First-principles data

Crystal & Space group & Functional & Calculated E_g^dir [eV] \\
\hline
hexagonal BaSnTeO₆ & P6̄c2, No. 188 & DD-r²SCANH & 6.381 \\
orthorhombic YBi₃O₄Se₂ & Amm2, No. 38 & GGA-PBEsol & 1.801 \\